Simulation summary

crystal, symmetry, system, method, remark, substitutional energy [eV]
L12 GeNi3, -, "Sn on the Ge site, 1/8 substitution", HSE06, doubtful: it includes the strain energy of another functional's geometry, 0.53
CuF3, -, "Br on the F site in a sheet, 1/24 substitution", r2SCAN+D4, -, 1.60
GaI4Na3, I4/mmm, "Sn on the Ga site, 1/4 substitution", r2SCAN+rVV10, -, 1.42
C5NTi3V3, P4/mmm, "P on the C site (site 3 of 3), 1/20 substitution", r²SCAN, "doubtful: the cells may be in different spin or electronic states, so their differences needn't come from the stated change", 1.69